Calculated properties

Calculations on the (112) facet of tetragonal Fe1 Nb2 Os1 Sb2 (P-4m2, #115) (no spin) with r2SCAN meta-GGA yield an electron work function of 4.16 eV.
With r2SCAN+rVV10, we obtain for the (110) facet of tetragonal Br2 Cs1 Na7 (P4/mmm, #123) an electron work function of 2.40 eV.